{"formula": "O4SrW", "sg": "No. 15", "case": "Al-on-W substitution (AlW), 1-in-4 replacement", "xc": "HSE06", "computed widest gap near the Fermi level [eV]": 2.911, "computed gap between filled and empty levels [eV]": 0.999, "net spin moment of the cell [μB]": 3, "largest spin moment on one atom [μB]": 0.603}
{"formula": "Pb4SnS3Se2", "sg": "Cm", "case": "(010) surface, 6.3 Å film", "xc": "PBEsol", "electron affinity [eV]": 3.98}
{"formula": "Ni3Au4", "sg": "I4/mmm", "case": "neutral H interstitial, 35-atom cell, Ni-rich", "xc": "r2SCAN", "remark": "doubtful", "defect formation energy [eV]": 0.01}
{"formula": "4Hb-S2Ta", "case": "two-dimensional crystal, number of layers: 1", "xc": "r²SCAN+D3(BJ)", "mean distance to the nearest neighbour [Å]": 2.467, "height between the outermost atoms [Å]": 3.033, "lattice constant a [Å]": 3.371}